H interstitial in amorphous In-Si-O (In:Si = 14:1), 152-atom sample no. 1 by HSE06 + transition-state theory with r2SCAN prefactors (remark: a learned potential made the glass; the activation energy is too high, to judge by measurements on In-Ga-Zn oxides) => Ea from an Arrhenius fit of the defect diffusivity over 100–400 °C, charge state +1 1.25 eV, log10 D0 (cm²/s), q = +1, 100–400 °C -1.5
hydrogen interstitial (H_i) in a-In-Ga-Zn-O with In:Ga:Zn = 2:2:1, 168-atom sample no. 7 by r2SCAN + transition-state theory (remark: a learned potential made the glass; the activation energy is too high, to judge by measurements) => Ea from an Arrhenius fit of the defect diffusivity over 100–400 °C, charge state +1 1.03 eV, log10 D0 (cm²/s), q = +1, 100–400 °C -1.6
interstitial H in amorphous In2O3 (in cells of 150 atoms), 150-atom sample no. 5 by HISS + transition-state theory with r2SCAN prefactors (remark: a learned potential made the glass; the activation energy is too high, to judge by measurements on In-Ga-Zn oxides) => Ea from an Arrhenius fit of the defect diffusivity over 100–400 °C, charge state +1 1.21 eV, log10 D0 (cm²/s), q = +1, 100–400 °C -0.5